Si diffusion along the Σ3 (110) twist grain boundary in bcc W
functional: RPBE
remark: the same calculation in r2SCAN missed its lab check
energy of Si in the substitutional position above its ground-state configuration there: 0.00 eV
energy of the Si_W–v_W pair above the most favourable Si configuration there: 2.38 eV